Calculated properties

When InAlO3 (Pm-3m) is calculated with RPA@r2SCAN, the enthalpy of formation is -2.10 eV per atom. When Mg2GdPt9 (R-3m) is calculated with HSE06, the magnetic moment is 0.59 Bohr magnetons per atom. We ran LDA on Ge3SnS3Te (Amm2) (remark: doubtful: it includes the strain energy of another functional's geometry) and found that its enthalpy of formation is -0.25 eV per atom. We ran HSE06 on KCuF6 (R-3) and found that its single-crystal elastic constant C44 is 5.73 GPa, its longitudinal acoustic velocity (polycrystalline average) is 2.582 km s⁻¹, its polycrystalline transverse sound velocity is 1.336 km s⁻¹ and its elastic Debye temperature θD is 181.3 K. We ran r2SCANh on C14H14Cl2N2OZn (P-1) and found that its calculated lowest direct bandgap is 2.602 eV. When LaYCu2O4 (P-3m1) is calculated with RPA@r2SCAN, the enthalpy of formation is -2.53 eV per atom. When PtNi (Pmmn) (+2% uniaxial strain along [001], other dimensions held) is calculated with PBEsol, the strain energy is 5.744 meV per atom and the uniaxial stress (tension positive) is 6.783 GPa. When 2H-YCuO2 (P63/mmc) is calculated with LDA (VWN), the electron band mass is 0.72 m_e. We ran PBEsol+D3(BJ) on C6H2B2Cl2Se4 (P-1) (remark: doubtful) and found that its hole effective mass mh* harmonically averaged over directions is 3.157 m_e. When TiWNiCu (Pm) is calculated with r2SCAN, the enthalpy of formation is -0.02 eV per atom. When CuBiTe (C2/c) (lattice parameters set to AuBiTe values) is calculated with HSE06, the calculated lowest direct bandgap is 0.652 eV. When Mg3HgZn4Se8 (P3m1) (under biaxial strain of -1% in the (0001) plane) is calculated with HSE06, the calculated lowest direct bandgap is 1.526 eV, the strain energy is 1.749 meV per atom and the mean in-plane stress σ∥ (positive = tensile) is -1.038 GPa. When Ba3Nb2SnO9 (P-3m1) (under biaxial strain of -1% in the (10-10) plane) is calculated with SevenNet-0 (machine-learned potential), the strain energy is 2.186 meV per atom and the mean in-plane stress σ∥ (positive = tensile) is -2.411 GPa. We ran r2SCAN on Sr4MgZn3Ge4 (Imm2) and found that its average DOS within approximately ±0.4 eV of the Fermi level is 0.192 states/eV per atom. We ran r2SCAN on Pb2Se3 (R-3m) (on the lattice of Sn2Se3) and found that its calculated band gap is 0.00 eV. We ran RPA@r2SCAN on LiGaGeO4 (I-4) (remark: doubtful: it includes the strain energy of another functional's geometry) and found that its enthalpy of formation is -2.07 eV per atom.